DFT results

| Compound | Space group | Method | Remark | Result | expt. |
|---|---|---|---|---|---|
| KSbS2 | R-3m | GGA-PBE | - | shear modulus (Hill average) 23.87 GPa; Young's modulus (Hill average) 59.63 GPa; elastic constant C11 77.22 GPa; elastic constant C12 20.39 GPa; elastic constant C13 24.08 GPa | - |
| InNaO | P4/mmm | MACE-MPA-0 (machine-learned potential) | - | shear modulus (Hill average) 37.93 GPa; Young's modulus (Hill average) 94.37 GPa; highest zone-centre vibration of the computed cell 376.2 cm⁻¹ | - |
| GeSc2Te4 | I-4m2 | SevenNet-0 (machine-learned potential) | - | shear modulus (Hill average) 20.18 GPa; Young's modulus (Hill average) 51.69 GPa; elastic constant C11 87.42 GPa; elastic constant C12 21.64 GPa; elastic constant C13 13.08 GPa; elastic constant C33 83.73 GPa | - |
| wurtzite AlAs | P63mc | r2SCAN+D3(BJ) | - | shear modulus (Hill average) 43.65 GPa; Young's modulus (Hill average) 110.5 GPa; elastic constant C11 142.9 GPa; elastic constant C12 53.99 GPa; elastic constant C13 37.19 GPa | AlAs (F-43m): shear modulus 42.4 GPa, Young's modulus 116 GPa |
| MgGdIr4 | F-43m | PET-OMat-S (machine-learned potential) | - | shear modulus (Hill average) 45.37 GPa; Young's modulus (Hill average) 126.3 GPa; elastic constant C11 220.6 GPa; elastic constant C12 181.5 GPa; elastic constant C44 78.86 GPa; Poisson's ratio (Hill average) 0.392 | - |
| ScTiN2 | Pmmn | PET-MAD-S 1.6 (machine-learned potential) | - | shear modulus (Hill average) 169.3 GPa; Young's modulus (Hill average) 410.4 GPa; Poisson's ratio (Hill average) 0.212; longitudinal speed of sound in a polycrystal 9.784 km/s; transverse speed of sound in a polycrystal 5.913 km/s; elastic Debye temperature 892.7 K | - |
| VBiAl2O6 | R3 | PET-OMat-S (machine-learned potential) | - | shear modulus (Hill average) 78.61 GPa; Young's modulus (Hill average) 203.4 GPa; elastic constant C11 318.2 GPa; elastic constant C12 143.1 GPa; elastic constant C13 79.24 GPa; elastic constant C33 259.7 GPa | - |
| Heusler AlTaRu2 | - | PET-OMAD-S (machine-learned potential) | - | shear modulus (Hill average) 133.0 GPa; Young's modulus (Hill average) 336.2 GPa; elastic constant C11 416.9 GPa; elastic constant C12 147.1 GPa; elastic constant C44 131.8 GPa; Poisson's ratio (Hill average) 0.264 | - |
| Zr3Ag3In2 | Pmm2 | PET-OMat-S (machine-learned potential) | doubtful: it relaxed to a cell whose proportions differ from the given one's by over 8% | shear modulus (Hill average) 20.19 GPa; Young's modulus (Hill average) 55.89 GPa | - |
| Sc2InAlN4 | Cmmm | PET-OMat-S (machine-learned potential) | - | shear modulus (Hill average) 131.7 GPa; Young's modulus (Hill average) 321.9 GPa | - |
| ordered Sn0.25Ge0.125Si0.625 | Cm | MACE-MPA-0 (machine-learned potential) | - | shear modulus (Hill average) 29.07 GPa; Young's modulus (Hill average) 76.31 GPa | - |
| CoSb3 skutterudite | - | GGA-PBEsol | - | shear modulus (Hill average) 63.39 GPa; Young's modulus (Hill average) 156.1 GPa; elastic constant C11 205.0 GPa; elastic constant C12 42.67 GPa; elastic constant C44 53.70 GPa | shear modulus 60 GPa (skutterudite, 298 K, 99% dense), Young's modulus 136 GPa (skutterudite, 298 K, 99% dense) |